| Formula | System | Theory | Remark | Result |
|---|---|---|---|---|
| O vacancy in the vicinity of the a-Al$_{2}$O$_{3}$/a-ZrO$_{2}$ interface | d = 2.0 Å from interface 1 into a-ZrO$_{2}$, local coordination 3 × Zr | HISS | one site in one model; a nearby site is lower; a lower state of another sort isn't counted; not converged with the cell's size; the same calculation in HSE06 missed its lab check | effective correlation energy U (charge 0) 0.55 eV |
| interstitial O near the interface of amorphous Al2O3 on amorphous In3GaZn2O8 | 5.6 Å into the amorphous Al2O3 from interface 1, bonded to 1 Al + 1 O at charge 0, bonded to 3 Al at charge -2 | HSE06 | one site in one model; the defect moves or rebonds away from this site; its depth differs with its charge; this method missed its lab check | effective correlation energy U (charge -1) -0.26 eV |